{"formula": "GaAl₂In₃P₃Sb₃", "sg": "No. 25", "xc": "r²SCAN", "mean interatomic distance between indium and its 4 nearest neighbouring atoms [Å]": 2.678}
{"formula": "InGa₅Al₄P₆Sb₄", "sg": "No. 8", "xc": "r²SCAN", "mean interatomic distance between indium and its 4 nearest neighbouring atoms [Å]": 2.558, "mean interatomic distance between gallium and its 4 nearest neighbouring atoms [Å]": 2.494}
{"formula": "Al₅In₂GaSb₄As₄", "sg": "No. 1", "xc": "HSE06", "mean interatomic distance between indium and its 4 nearest neighbouring atoms [Å]": 2.708}
{"formula": "In₃Ga₅P₄As₄", "sg": "No. 8", "xc": "HSE06", "mean interatomic distance between indium and its 4 nearest neighbouring atoms [Å]": 2.567, "mean interatomic distance between gallium and its 4 nearest neighbouring atoms [Å]": 2.438}
{"formula": "Al₃In₃Ga₂P₂As₆", "sg": "No. 8", "xc": "r²SCAN", "mean interatomic distance between indium and its 4 nearest neighbouring atoms [Å]": 2.592, "mean interatomic distance between aluminum and its 4 nearest neighbouring atoms [Å]": 2.435}
{"formula": "La3Ag3Ga6AlIn2", "sg": "F222", "xc": "r²SCAN", "mean interatomic distance between indium and its 4 nearest neighbouring atoms [Å]": 2.725}
{"formula": "Sc₃InGa₂Al₄N₁₀", "sg": "No. 5", "xc": "HSE06", "mean interatomic distance between indium and its 4 nearest neighbouring atoms [Å]": 2.139, "mean interatomic distance between scandium and its 4 nearest neighbouring atoms [Å]": 2.073}
{"formula": "AlIn₄As₂Sb₃", "sg": "No. 8", "xc": "r²SCAN", "mean interatomic distance between indium and its 4 nearest neighbouring atoms [Å]": 2.753, "mean interatomic distance between aluminum and its 4 nearest neighbouring atoms [Å]": 2.632}
{"formula": "Al₃InPAsSb₂", "sg": "No. 38", "xc": "r²SCAN", "mean interatomic distance between indium and its 4 nearest neighbouring atoms [Å]": 2.676}
{"formula": "ScIn₂Ga₄AlAs₈", "sg": "No. 6", "xc": "HSE06", "mean interatomic distance between indium and its 4 nearest neighbouring atoms [Å]": 2.599, "mean interatomic distance between scandium and its 4 nearest neighbouring atoms [Å]": 2.609}
{"formula": "In₃GaAl₈As₁₂", "sg": "No. 8", "xc": "r²SCAN", "mean interatomic distance between indium and its 4 nearest neighbouring atoms [Å]": 2.623, "mean interatomic distance between gallium and its 4 nearest neighbouring atoms [Å]": 2.479}
{"formula": "Zn₄AlIn₃N₄O₄", "sg": "No. 1", "xc": "r²SCAN", "mean interatomic distance between indium and its 4 nearest neighbouring atoms [Å]": 2.130}